| compound | space group | functional | CBM effective mass [m₀] |
|---|---|---|---|
| triclinic C10H6Te2 | #2 | r2SCAN+rVV10 | 2.10 |
| CoP3 | Im-3 | HSE06 with spin–orbit coupling | 0.47 |
| trigonal Li2ZrBr6 | #162 | r2SCAN+rVV10 | 3.70 |
| orthorhombic TiNbO4(OH) | #62 | r2SCAN+rVV10 | 2.00 |
| tetragonal Na2LiAsS4 | #121 | r2SCAN | 0.68 |
| monoclinic NaBrF6 | #12 | r2SCAN+rVV10 | 4.30 |
| Na2TlAsBr6 | R3 | r2SCAN+rVV10 | 1.40 |
| monoclinic SrLaMnRuO6 | #7 | r2SCAN+U | 2.70 |
| wurtz-stannite Ag2CdSiS4 | - | r2SCAN | 0.23 |
| SrCdOSe | P63mc | r2SCAN | 0.23 |
| orthorhombic (NH4)4P4S8·2H2O | #55 | r2SCAN+rVV10 | 3.00 |
| 1:2 ordered perovskite Ba3MgTa2O9 | - | r2SCAN | 0.93 |
| triclinic Mn3FeCr2(PO4)6 | #1 | r2SCAN+U | 2.40 |
| cubic K6NiBr8 | #225 | r2SCAN+U+rVV10 | 6.70 |
| orthorhombic Rb5Au2OCl | #71 | r2SCAN+rVV10 | 0.84 |
| triclinic Sr3CaNi2W2O12 | #1 | r2SCAN+U | 4.40 |
| rhombohedral Ba3GeO5 | #160 | r2SCAN | 0.44 |
| tetragonal HoAgSe2 | #109 | r2SCAN | 0.23 |
| Li2PdRhF8 | Cmmm | r2SCAN | 1.80 |
| orthorhombic CuSbOSe | #26 | r2SCAN | 0.58 |
| trigonal NiGaIO6 | #163 | r2SCAN | 0.41 |
| triclinic InSe3 | #1 | r2SCAN+rVV10 | 0.42 |
| tetragonal KClF4 | #140 | r2SCAN | 1.90 |
| monoclinic Rb3TiCl6 | #15 | r2SCAN+U+rVV10 | 20.00 |